DFT results

[DFT (r2SCAN)] Al6RuCo5 [#65]: states at the Fermi level per eV per atom of its element (Co 3d) = 0.32, states at the Fermi level per eV per atom of its element (Ru 4d) = 0.21, states at the Fermi level per eV per atom of its element (Al 3p) = 0.082
[r2SCAN+rVV10] Y3GeTe2 [#15]: states at the Fermi level per eV per atom of its element (Y 4d) = 0.52, states at the Fermi level per eV per atom of its element (Ge 4s) = 0.003, states at the Fermi level per eV per atom of its element (Ge 4p) = 0.095, states at the Fermi level per eV per atom of its element (Te 5s) = 0.003, states at the Fermi level per eV per atom of its element (Te 5p) = 0.056
[DFT (r2SCAN)] InSc4SiC2 [#187]: states at the Fermi level per eV per atom of its element (Sc 3d) = 0.32, states at the Fermi level per eV per atom of its element (In 5s) = 0.066, states at the Fermi level per eV per atom of its element (In 5p) = 0.80, states at the Fermi level per eV per atom of its element (Si 3p) = 0.34, states at the Fermi level per eV per atom of its element (C 2p) = 0.027
[DFT (r2SCAN)] Ti3Cu4Al2 [P-3m1]: states at the Fermi level per eV per atom of its element (Ti 3d) = 0.65, states at the Fermi level per eV per atom of its element (Cu 3d) = 0.073, states at the Fermi level per eV per atom of its element (Al 3p) = 0.12